We ran MACE-MPA-0 (machine-learned potential) on CdPdO2 (P4/mmm) and found that its average volume per atom is 12.6 Å^3/atom.
When ordered Cd0.5Zn0.5O (R3m, #160) is calculated with AM05, the average volume per atom is 14.0 Å^3/atom.